Computed values

According to r²SCAN on HSE06 geometries, an Al–Na defect pair (Al_Si–Na_i) in alpha-quartz silica (q = +1, S = 1/2, approximately C1 symmetry) (remark: HSE06, which gave the structure, may spread the hole too far) has a total spin-up minus spin-down population of the Al atoms of -0.01 electrons, a total spin-up minus spin-down population of the Na atoms of 0.00 electrons, a total spin-up minus spin-down population of the O atoms of 1.03 electrons and a total spin-up minus spin-down population of the Si atoms of -0.01 electrons.